Simulation summary

r²SCAN+rVV10 run on Cu2SnTe3 in Cm, Pb_Sn defect, 1 in 5 finished: density of states within about 0.4 eV of the Fermi level = 0.233 states/eV per atom